First-principles data

Q: What does DFT-r2SCAN give for Al2GaCu (Cmcm)?
A: The DOS at the Fermi level is 0.34 per eV per atom.

Q: What does DFT-r2SCAN give for HfFeGe (I4/mmm)?
A: The DOS at the Fermi level is 0.48 per eV per atom.

Q: What does DFT-r2SCAN give for NaCuMnSe2S (Cmcm)?
A: The DOS at the Fermi level is 0.31 per eV per atom.

Q: What does DFT-r2SCAN give for InPd2Sr (Pmma)?
A: The DOS at the Fermi level is 0.39 per eV per atom.

Q: What does DFT-r2SCAN give for Co3DyP2 (Pmmn)?
A: The DOS at the Fermi level is 0.43 per eV per atom.

Q: What does r²SCAN+rVV10 give for Y6Ge2As3Te (C2/m)?
A: The DOS at the Fermi level is 0.30 per eV per atom.

Task: estimate the DFT-r2SCAN result for Mg4RhGe (C2/c).
Answer: DOS at the Fermi level 0.41 per eV per atom

Q: What does r²SCAN+rVV10 give for Mo2Te3Se (Pm)?
A: The DOS at the Fermi level is 0.21 per eV per atom.

Q: What does DFT-r2SCAN give for PtPd2Fe (P4/mmm)?
A: The DOS at the Fermi level is 0.62 per eV per atom.

Q: What does DFT-r2SCAN give for ThGeSe (I4/mmm)?
A: The DOS at the Fermi level is 0.16 per eV per atom.

Q: What does DFT-r2SCAN give for AlGa3Ni4Y2 (P-4m2)?
A: The DOS at the Fermi level is 0.71 per eV per atom.

Task: estimate the DFT-r2SCAN result for TiSb (P63/mmc).
Answer: DOS at the Fermi level 0.49 per eV per atom

Q: What does DFT-r2SCAN give for In2Sc6CO (Fm-3m)?
A: The DOS at the Fermi level is 0.48 per eV per atom.

Q: What does r²SCAN+rVV10 give for ZrCuKTe2Se (Cmcm)?
A: The DOS at the Fermi level is 0.023 per eV per atom.

Task: estimate the DFT-r2SCAN result for RhBa2N2 (I4/mmm).
Answer: DOS at the Fermi level 0.68 per eV per atom

Task: estimate the DFT-r2SCAN result for PdRuNb6 (Pm-3).
Answer: DOS at the Fermi level 0.70 per eV per atom

Q: What does r²SCAN+rVV10 give for CePb2Tl3Te6 (C2/m)?
A: The DOS at the Fermi level is 0.61 per eV per atom.

Task: estimate the DFT-r2SCAN result for Pd2Cr2C (R-3m).
Answer: DOS at the Fermi level 0.72 per eV per atom

Q: What does DFT-r2SCAN give for CoTiZr (Imma)?
A: The DOS at the Fermi level is 0.71 per eV per atom.

Task: estimate the DFT-r2SCAN result for Au4Ag5Cu2 (P2/m).
Answer: DOS at the Fermi level 0.26 per eV per atom

Task: estimate the DFT-r2SCAN result for Ta6NbW (Cmmm).
Answer: DOS at the Fermi level 1.15 per eV per atom

Task: estimate the DFT-r2SCAN result for Pb4Pd2YbEu (Amm2).
Answer: DOS at the Fermi level 0.53 per eV per atom

Q: What does r²SCAN+rVV10 give for BiAuBa (I41md)?
A: The DOS at the Fermi level is 0.12 per eV per atom.

Q: What does r²SCAN+rVV10 give for Ni2NbTe2Se (P21/m)?
A: The DOS at the Fermi level is 0.42 per eV per atom.